DFT results

Calculations on the aq. reaction producing CH$_3$COOH + Si(OH)(NH$_2$)(SiH$_3$)(OSiH$_3$) from CH$_3$C(O)OOH + Si(OH)(NH$_2$)(SiH$_3$)$_2$ (undissociated molecules at 1 mol/L in pure water, no explicit solvent) with ωB97M-V/SMD//B3LYP-D4 (remark: checked against only a few measurements) yield a G(products) − G(reactants) at 25 °C of -542.9 kJ/mol and an electronic reaction energy ΔE of -550.6 kJ/mol.
Calculations on the aq. reaction producing SiH$_3$(OH) + GeF$_2$(OH)$_2$ from HF + GeF(OH)$_2$(OSiH$_3$) (undissociated molecules at 1 mol/L in pure water, no explicit solvent) with ωB97M-V/SMD//B3LYP-D4 (remark: checked against only a few measurements; the continuum hydrates HF too weakly) yield a G(products) − G(reactants) at 25 °C of -17.1 kJ/mol and an electronic reaction energy ΔE of -13.1 kJ/mol.
With DLPNO-CCSD(T)/CBS//B3LYP-D4 plus ωB97M-V/SMD solvation, we obtain for the aq. reaction producing PH$_2$Br + GaBr(OH)$_2$(H$_2$O) from Br$_2$ + Ga(OH)$_2$(PH$_2$)(H$_2$O) (undissociated molecules at 1 mol/L in pure water, no explicit solvent) (remark: checked against only a few measurements) a G(products) − G(reactants) at 25 °C of -200.7 kJ/mol.
With ωB97M-V/C-PCM//B3LYP-D4, we obtain for the aqueous reaction Si(OH)3(CH3) + NH2OH → CH4 + Si(OH)3(ONH2) (undissociated molecules at 1 mol/L in pure water, no explicit solvent) (remark: checked against only a few measurements) a G(products) − G(reactants) at 25 °C of -90.7 kJ/mol.
With ωB97M-V/SMD//B3LYP-D4, we obtain for the aqueous reaction H3PO4 + In(OH)2(OIn(OH)2(H2O))(H2O) → P(O)(OH)2(OIn(OH)2(H2O)) + In(OH)3(H2O) (undissociated molecules at 1 mol/L in pure water, no explicit solvent) (remark: checked against only a few measurements) a G(products) − G(reactants) at 25 °C of -13.1 kJ/mol and an electronic reaction energy ΔE of -5.1 kJ/mol.
With DLPNO-CCSD(T)/CBS//B3LYP-D4 plus ωB97M-V/SMD solvation, we obtain for H$_3$PO$_4$(aq) + Si(OH)$_2$(OSiH$_3$)(CH$_2$SiH$_3$)(aq) → Si(OH)$_2$(CH$_2$SiH$_3$)(OP(O)(OH)$_2$)(aq) + SiH$_3$(OH)(aq) (undissociated molecules at 1 mol/L in pure water, no explicit solvent) (remark: checked against only a few measurements) a G(products) − G(reactants) at 25 °C of 7.6 kJ/mol.
Calculations on the aqueous reaction SiF(NHSiH3)3 + NH3 → SiH3(NH2) + SiF(NH2)(NHSiH3)2 (undissociated molecules at 1 mol/L in pure water, no explicit solvent) with ωB97M-V/SMD//B3LYP-D4 (remark: checked against only a few measurements) yield a G(products) − G(reactants) at 25 °C of 8.3 kJ/mol and an electronic reaction energy ΔE of 18.1 kJ/mol.
Calculations on the reaction CH$_3$COOH + Si(NH$_2$)$_3$(N(SiH$_3$)$_2$) → Si(NH$_2$)$_3$(OC(O)(CH$_3$)) + SiH$_3$(NHSiH$_3$) in aqueous solution (undissociated molecules at 1 mol/L in pure water, no explicit solvent) with ωB97M-V/SMD//B3LYP-D4 (remark: checked against only a few measurements) yield a G(products) − G(reactants) at 25 °C of -26.9 kJ/mol and an electronic reaction energy ΔE of -13.0 kJ/mol.
With DLPNO-CCSD(T)/CBS//B3LYP-D4 plus ωB97M-V/SMD solvation, we obtain for the aq. reaction producing SiH$_3$(OH) + Si(OH)(SiH$_3$)(OSiH$_3$)$_2$ from H$_2$O + Si(SiH$_3$)(OSiH$_3$)$_3$ (undissociated molecules at 1 mol/L in pure water, no explicit solvent) (remark: checked against only a few measurements) a G(products) − G(reactants) at 25 °C of 10.2 kJ/mol.
With LC-ωPBE-D3(BJ)/SMD//B3LYP-D4, we obtain for the aqueous reaction HF + Zr(OH)3(OZr(OH)3) → ZrF(OH)3 + Zr(OH)4 (undissociated molecules at 1 mol/L in pure water, no explicit solvent) (remark: checked against only a few measurements; the continuum hydrates HF too weakly) a G(products) − G(reactants) at 25 °C of -54.2 kJ/mol.
Calculations on the aq. reaction producing H$_2$O + SiH$_2$(OH)(GeH$_3$) from H$_2$O$_2$ + SiH$_3$(GeH$_3$) (undissociated molecules at 1 mol/L in pure water, no explicit solvent) with ωB97M-V/C-PCM//B3LYP-D4 (remark: checked against only a few measurements) yield a G(products) − G(reactants) at 25 °C of -404.7 kJ/mol.
With LC-ωPBE-D3(BJ)/SMD//B3LYP-D4, we obtain for the aqueous reaction HBr + S(GeH3)(GeH2OH) → GeH2Br(OH) + SH(GeH3) (undissociated molecules at 1 mol/L in pure water, no explicit solvent) (remark: checked against only a few measurements) a G(products) − G(reactants) at 25 °C of -34.7 kJ/mol.
With r2SCAN-D4/SMD//B3LYP-D4, we obtain for the reaction SiF$_3$(CH(SiH$_3$)$_2$) + H$_2$O = SiF$_3$(OH) + SiH$_3$(CH$_2$SiH$_3$) (aqueous, as written) (undissociated molecules at 1 mol/L in pure water, no explicit solvent) (remark: checked against only a few measurements) a G(products) − G(reactants) at 25 °C of -87.9 kJ/mol.
Calculations on the aq. reaction producing CH$_3$COOH + GeHF(GeH$_3$)(OGeH$_3$) from CH$_3$C(O)OOH + GeHF(GeH$_3$)$_2$ (undissociated molecules at 1 mol/L in pure water, no explicit solvent) with r2SCAN-D4/SMD//B3LYP-D4 (remark: checked against only a few measurements) yield a G(products) − G(reactants) at 25 °C of -355.2 kJ/mol.
With ωB97M-V/SMD//B3LYP-D4, we obtain for the aqueous reaction Br2 + S(GeH3)(GeH2OH) → SBr(GeH3) + GeH2Br(OH) (undissociated molecules at 1 mol/L in pure water, no explicit solvent) (remark: checked against only a few measurements) a G(products) − G(reactants) at 25 °C of -74.7 kJ/mol and an electronic reaction energy ΔE of -69.3 kJ/mol.
Calculations on the aqueous-phase conversion of Zr(OH)$_3$(OHf(OH)$_3$) and H$_3$PO$_4$ into P(O)(OH)$_2$(OHf(OH)$_3$) and Zr(OH)$_4$ (undissociated molecules at 1 mol/L in pure water, no explicit solvent) with r2SCAN-D4/SMD//B3LYP-D4 (remark: checked against only a few measurements) yield a G(products) − G(reactants) at 25 °C of -18.8 kJ/mol.
Calculations on the aq. reaction producing SiF(CH$_3$)$_2$(NH$_2$) + SiH$_3$(NH$_2$) from Si(CH$_3$)$_2$(NH$_2$)(NHSiH$_3$) + HF (undissociated molecules at 1 mol/L in pure water, no explicit solvent) with DLPNO-CCSD(T)/CBS//B3LYP-D4 plus ωB97M-V/SMD solvation (remark: checked against only a few measurements; the continuum hydrates HF too weakly) yield a G(products) − G(reactants) at 25 °C of -85.4 kJ/mol.
With ωB97M-V/SMD//B3LYP-D4, we obtain for the aqueous reaction NH3 + Al(OH)2(NHAl(OH)2(H2O))(H2O) → Al(OH)2(NH2)(H2O) + Al(OH)2(NH2)(H2O) (undissociated molecules at 1 mol/L in pure water, no explicit solvent) (remark: checked against only a few measurements) a G(products) − G(reactants) at 25 °C of -60.7 kJ/mol and an electronic reaction energy ΔE of -52.5 kJ/mol.
With ωB97M-V/C-PCM//B3LYP-D4, we obtain for the aqueous reaction S(O)2(OH)(OOH) + SiH2(GeH3)2 → H2SO4 + SiH2(GeH3)(OGeH3) (undissociated molecules at 1 mol/L in pure water, no explicit solvent) (remark: checked against only a few measurements) a G(products) − G(reactants) at 25 °C of -436.6 kJ/mol.
With ωB97M-V/C-PCM//B3LYP-D4, we obtain for the aq. reaction producing SiH$_2$F(SiH$_3$) + SiH$_4$ from HF + SiH$_2$(SiH$_3$)$_2$ (undissociated molecules at 1 mol/L in pure water, no explicit solvent) (remark: checked against only a few measurements) a G(products) − G(reactants) at 25 °C of -106.2 kJ/mol.
With r2SCAN-D4/SMD//B3LYP-D4, we obtain for the aqueous reaction H3PO4 + Ga(OH)2(OGa(OH)2(H2O))(H2O) → P(O)(OH)2(OGa(OH)2(H2O)) + Ga(OH)3(H2O) (undissociated molecules at 1 mol/L in pure water, no explicit solvent) (remark: checked against only a few measurements) a G(products) − G(reactants) at 25 °C of 6.3 kJ/mol.
With PBE0-D3(BJ)/SMD//B3LYP-D4, we obtain for the aq. reaction producing SiF$_4$ + SiF$_3$(OH) from HF + SiF$_3$(OSiF$_3$) (undissociated molecules at 1 mol/L in pure water, no explicit solvent) (remark: checked against only a few measurements; the continuum hydrates HF too weakly) a G(products) − G(reactants) at 25 °C of -25.4 kJ/mol.
Calculations on the aqueous reaction HF + H3FO6Si4 (SMILES F[Si]12O[SiH]3O[SiH](O[SiH](O3)O1)O2) → H4F2O6Si4 (SMILES O[SiH]1O[SiH]2O[SiH](O1)O[Si](F)(F)O2) (undissociated molecules at 1 mol/L in pure water, no explicit solvent) with DLPNO-CCSD(T)/CBS//B3LYP-D4 plus ωB97M-V/SMD solvation (remark: checked against only a few measurements; the continuum hydrates HF too weakly) yield a G(products) − G(reactants) at 25 °C of -84.5 kJ/mol.
With r2SCAN-D4/SMD//B3LYP-D4, we obtain for the aq. reaction producing SiF$_4$ + GeH$_4$ from HF + SiF$_3$(GeH$_3$) (undissociated molecules at 1 mol/L in pure water, no explicit solvent) (remark: checked against only a few measurements; the continuum hydrates HF too weakly) a G(products) − G(reactants) at 25 °C of -118.3 kJ/mol.
Calculations on the aq. reaction producing CH$_3$COOH + GeH(GeH$_3$)$_2$(OGeH$_3$) from CH$_3$C(O)OOH + GeH(GeH$_3$)$_3$ (undissociated molecules at 1 mol/L in pure water, no explicit solvent) with r2SCAN-D4/SMD//B3LYP-D4 (remark: checked against only a few measurements) yield a G(products) − G(reactants) at 25 °C of -322.8 kJ/mol.
With ωB97M-V/C-PCM//B3LYP-D4, we obtain for the aqueous reaction H3PO4 + Sn(OH)3(OSi(OH)3) → Si(OH)3(OP(O)(OH)2) + Sn(OH)4 (undissociated molecules at 1 mol/L in pure water, no explicit solvent) (remark: checked against only a few measurements) a G(products) − G(reactants) at 25 °C of 0.3 kJ/mol.
With PBE0-D3(BJ)/SMD//B3LYP-D4, we obtain for the aq. reaction producing H$_2$O + GeH$_2$(OH)(OSiH$_3$) from H$_2$O$_2$ + GeH$_2$(OH)(SiH$_3$) (undissociated molecules at 1 mol/L in pure water, no explicit solvent) (remark: checked against only a few measurements) a G(products) − G(reactants) at 25 °C of -429.9 kJ/mol.
With LC-ωPBE-D3(BJ)/SMD//B3LYP-D4, we obtain for the reaction HBr + Ti(OH)$_3$(OTi(OH)$_3$) → TiBr(OH)$_3$ + Ti(OH)$_4$ in aqueous solution (undissociated molecules at 1 mol/L in pure water, no explicit solvent) (remark: checked against only a few measurements) a G(products) − G(reactants) at 25 °C of -22.6 kJ/mol.
Calculations on the aqueous reaction HF + H9FN6Si4 (SMILES F[Si]12N[SiH]3N[SiH](N[SiH](N3)N1)N2) → H10F2N6Si4 (SMILES N[SiH]1N[SiH]2N[SiH](N1)N[Si](F)(F)N2) (undissociated molecules at 1 mol/L in pure water, no explicit solvent) with ωB97M-V/SMD//B3LYP-D4 (remark: checked against only a few measurements; the continuum hydrates HF too weakly) yield a G(products) − G(reactants) at 25 °C of -132.8 kJ/mol and an electronic reaction energy ΔE of -160.9 kJ/mol.
With ωB97M-V/C-PCM//B3LYP-D4, we obtain for the aq. reaction producing SiH$_3$(NH$_2$) + SiCl(OH)$_3$ from H$_2$O + SiCl(OH)$_2$(NHSiH$_3$) (undissociated molecules at 1 mol/L in pure water, no explicit solvent) (remark: checked against only a few measurements) a G(products) − G(reactants) at 25 °C of -38.2 kJ/mol.
With ωB97M-V/C-PCM//B3LYP-D4, we obtain for H$_3$PO$_4$(aq) + In(OH)$_2$(SbH$_2$)(H$_2$O)(aq) → P(O)(OH)$_2$(OIn(OH)$_2$(H$_2$O))(aq) + SbH$_3$(aq) (undissociated molecules at 1 mol/L in pure water, no explicit solvent) (remark: checked against only a few measurements) a G(products) − G(reactants) at 25 °C of 17.6 kJ/mol.
With r2SCAN-D4/SMD//B3LYP-D4, we obtain for the aqueous reaction H2O + InCl2(SbH2)(H2O) → InCl2(OH)(H2O) + SbH3 (undissociated molecules at 1 mol/L in pure water, no explicit solvent) (remark: checked against only a few measurements) a G(products) − G(reactants) at 25 °C of 67.6 kJ/mol.